DFT-HSE06 predicts that Ag2CdSnSe3S (P1) has a calculated smallest direct gap of 1.15 eV and a calculated band gap including spin-orbit coupling of 1.11 eV. DFT-r2SCAN gives CdMn2O4 (I41/amd) a calculated smallest direct gap of 1.34 eV. DFT-HSE06 gives Ba2LuAgO4 (P4/mmm) a calculated smallest direct gap of 3.27 eV. DFT-HSE06 gives InCrCl6 (C2) a calculated smallest direct gap of 4.30 eV. DFT-HSE06 gives C2O2N2Br2 (P2_1/c) a calculated smallest direct gap of 3.67 eV. DFT-HSE06 predicts that paralstonite BaCa(CO3)2 has a calculated smallest direct gap of 6.10 eV. DFT-PBEsol gives ScGaO3 (C2/m) a calculated smallest direct gap of 3.46 eV. DFT-HSE06 predicts that Ag2HgSnTeSe3 (Cm) has a calculated smallest direct gap of 0.28 eV and a calculated band gap including spin-orbit coupling of 0.21 eV.